compound; symmetry; system; method; density of states within about 0.4 eV of the Fermi level [states/eV per atom]
GaAgLa4; P4/mcc; -; HSE; 1.020
SnCu4Sr2Ge3; P-4m2; neutral Sr vacancy defect, 30-atom simulation cell; OFR2; 0.449
Pd3ScMg2; P4/mmm; neutral H interstitial defect, 24-atom simulation cell; DFT-LDA; 0.437
Pd8Pt; I4/mmm; neutral Pd vacancy defect (next to 10 Pd and 2 Pt), 27-atom simulation cell; r²SCAN; 1.629